* gas-phase dissociative ionization e⁻ + tBuNHNH2 → (CH3)3CNNH2⁺ + H + 2 e⁻, parent molecule: tert-butylhydrazine: B2GP-PLYP-D3(BJ)//ωB97X-D3(BJ) (remark: this method's mean absolute error is over its lab check's limit) thermodynamic threshold (T = 0 K) 9.84 eV
* gas-phase dissociative ionization e⁻ + SiMe2F(NHSiMe3) → SiMeF(NHSiMe3)⁺ + CH3 + 2 e⁻: ωB97M-V//ωB97X-D3(BJ) (remark: not checked against measurements) thermodynamic threshold (T = 0 K) 10.02 eV
* gas-phase dissociative electron attachment e⁻ + InMe2(nBu) → InMe(nBu)⁻ + CH3: r2SCAN-D4//ωB97X-D3(BJ) (remark: not checked against measurements) thermodynamic threshold (T = 0 K) 1.22 eV
* gas-phase dissociative electron attachment e⁻ + SiH2Me2 → SiH2Me + CH3⁻: ωB97M-V//ωB97X-D3(BJ) (remark: not checked against measurements) thermodynamic threshold (T = 0 K) 3.84 eV
* electron-attachment-induced CO loss from gas-phase FeF$_{2}$(CO) giving FeF$_{2}$⁻: B2GP-PLYP-D3(BJ)//ωB97X-D3(BJ) (remark: not checked against measurements; spin-contaminated) thermodynamic threshold (T = 0 K) -0.80 eV
* electron-induced dipolar dissociation of gaseous Ir(PF$_{3}$)$_{2}$ into Ir(PF$_{3}$)⁺ and PF$_{3}$⁻: B2GP-PLYP-D3(BJ)//ωB97X-D3(BJ) (remark: not checked against measurements; includes a large, rough spin-orbit shift) thermodynamic threshold (T = 0 K) 10.42 eV
* the gas-phase dissociative ionization e⁻ + SnHF2 → SnF2⁺ + H + 2 e⁻: PBE0-D3(BJ)//ωB97X-D3(BJ) (remark: not checked against measurements) thermodynamic threshold (T = 0 K) 11.77 eV
* gas-phase DI process e⁻ + WO$_{2}$(NH$_{2}$) → 2e⁻ + WO$_{2}$⁺ + NH$_{2}$: r2SCAN-D4//ωB97X-D3(BJ) (remark: not checked against measurements) thermodynamic threshold (T = 0 K) 13.31 eV
* dissociative electron attachment to gas-phase WCl$_{2}$ yielding WCl⁻ + Cl: PBE0-D3(BJ)//ωB97X-D3(BJ) (remark: not checked against measurements; a ground state's spin is unsure) thermodynamic threshold (T = 0 K) 3.14 eV
* gas-phase electron-impact dissociative ionization SiOF(OH) + e⁻ → OH⁺ + SiOF + 2e⁻: CCSD(T)//ωB97X-D3(BJ) (remark: not checked against measurements) thermodynamic threshold (T = 0 K) 18.29 eV
* dissociative (e,2e) reaction of gas-phase TiCl$_{4}$(AsH$_{3}$) leading to neutral TiCl$_{3}$(AsH$_{3}$) and the Cl⁺ ion: ωB97M-V//ωB97X-D3(BJ) (remark: not checked against measurements) thermodynamic threshold (T = 0 K) 16.07 eV
* dissociative (e,2e) reaction of gas-phase SiHFBr$_{2}$ leading to neutral SiFBr$_{2}$ and the H⁺ ion: ωB97M-V//ωB97X-D3(BJ) (remark: not checked against measurements) thermodynamic threshold (T = 0 K) 17.36 eV
* electron-attachment-induced NH$_{3}$ loss from gas-phase HfCl(NH$_{3}$) giving HfCl⁻: CCSD(T)//ωB97X-D3(BJ) (remark: not checked against measurements) thermodynamic threshold (T = 0 K) 0.67 eV
* the gas-phase dissociative ionization e⁻ + AsO → As + O⁺ + 2 e⁻: PBE0-D3(BJ)//ωB97X-D3(BJ) (remark: not checked against measurements) thermodynamic threshold (T = 0 K) 18.56 eV
* dissociative electron attachment to gas-phase WF$_{2}$(OH) yielding WF(OH)⁻ + F: B2GP-PLYP-D3(BJ)//ωB97X-D3(BJ) (remark: not checked against measurements; a ground state's spin is unsure) thermodynamic threshold (T = 0 K) 4.57 eV
* gas-phase electron-impact dissociative ionization Mo(C$_{2}$H$_{4}$)(CO)$_{4}$ + e⁻ → CO⁺ + Mo(C$_{2}$H$_{4}$)(CO)$_{3}$ + 2e⁻: ωB97M-V//ωB97X-D3(BJ) (remark: not checked against measurements) thermodynamic threshold (T = 0 K) 15.72 eV
* gas-phase electron-impact dissociative ionization TaF$_{2}$(NH$_{2}$) + e⁻ → NH$_{2}$⁺ + TaF$_{2}$ + 2e⁻: r2SCAN-D4//ωB97X-D3(BJ) (remark: not checked against measurements; a ground state's spin is unsure) thermodynamic threshold (T = 0 K) 15.37 eV
* gas-phase dissociative electron attachment e⁻ + Si(allyl)(OMe)3 → Si(allyl)(OMe)2⁻ (rearranged) + OCH3: PBE0-D3(BJ)//ωB97X-D3(BJ) (remark: not checked against measurements) thermodynamic threshold (T = 0 K) 3.68 eV
* dissociative electron attachment to gas-phase TaOBr yielding O⁻ and TaBr: CCSD(T)//ωB97X-D3(BJ) (remark: not checked against measurements; a ground state's spin is unsure) thermodynamic threshold (T = 0 K) 6.55 eV
* dissociative electron attachment to gas-phase BFCl yielding BCl⁻ + F: PBE0-D3(BJ)//ωB97X-D3(BJ) (remark: not checked against measurements) thermodynamic threshold (T = 0 K) 5.46 eV
* gas-phase dissociative electron attachment e⁻ + AlMe(NiPr2) → AlMe + NiPr2⁻: B2GP-PLYP-D3(BJ)//ωB97X-D3(BJ) (remark: not checked against measurements) thermodynamic threshold (T = 0 K) 1.63 eV
* the gas-phase dissociative ionization e⁻ + SiH2(OiPr) → SiH2 + OiPr⁺ (rearranged) + 2 e⁻: B2GP-PLYP-D3(BJ)//ωB97X-D3(BJ) (remark: not checked against measurements) thermodynamic threshold (T = 0 K) 9.48 eV
* dissociative electron attachment to gas-phase SeH(CF$_{3}$) yielding H⁻ and Se(CF$_{3}$): B2GP-PLYP-D3(BJ)//ωB97X-D3(BJ) (remark: not checked against measurements) thermodynamic threshold (T = 0 K) 2.69 eV
* EI fragmentation of gaseous P(OH) to P⁺ (P(OH) + e⁻ → P⁺ + OH + 2e⁻): r2SCAN-D4//ωB97X-D3(BJ) (remark: not checked against measurements) thermodynamic threshold (T = 0 K) 14.38 eV
* gas-phase dissociative ionization e⁻ + TaO(OMe)2 → Ta(OMe)2 + O⁺ + 2 e⁻: CCSD(T)//ωB97X-D3(BJ) (remark: not checked against measurements; a ground state's spin is unsure) thermodynamic threshold (T = 0 K) 21.19 eV
* gas-phase dissociative ionization e⁻ + CH2tBu → tBu⁺ + CH2 + 2 e⁻, parent molecule: neopentyl radical: ωB97M-V//ωB97X-D3(BJ) (remark: not checked against measurements) thermodynamic threshold (T = 0 K) 10.64 eV
* gas-phase dissociative ionization e⁻ + SeMe(SiH3) → SeMe + SiH3⁺ + 2 e⁻: B2GP-PLYP-D3(BJ)//ωB97X-D3(BJ) (remark: not checked against measurements) thermodynamic threshold (T = 0 K) 11.11 eV
* gas-phase electron-impact dissociative ionization e + SiF(NH$_{2}$)$_{2}$ → Si(NH$_{2}$)$_{2}$⁺ + F + 2e: B2GP-PLYP-D3(BJ)//ωB97X-D3(BJ) (remark: not checked against measurements) thermodynamic threshold (T = 0 K) 12.69 eV
* gas-phase electron-impact dissociative ionization e + AlFI → AlI⁺ + F + 2e: ωB97M-V//ωB97X-D3(BJ) (remark: not checked against measurements) thermodynamic threshold (T = 0 K) 13.30 eV
* gas-phase electron-impact dissociative ionization e + SiHBr → SiH⁺ + Br + 2e: r2SCAN-D4//ωB97X-D3(BJ) (remark: not checked against measurements) thermodynamic threshold (T = 0 K) 11.98 eV
* gas-phase electron-impact dissociative ionization MgBr(NH$_{2}$) + e⁻ → NH$_{2}$⁺ + MgBr + 2e⁻: r2SCAN-D4//ωB97X-D3(BJ) (remark: not checked against measurements) thermodynamic threshold (T = 0 K) 14.37 eV
* gas-phase dissociative electron attachment e⁻ + AlMe2Ph → AlMe2⁻ + Ph: CCSD(T)//ωB97X-D3(BJ) (remark: not checked against measurements) thermodynamic threshold (T = 0 K) 3.10 eV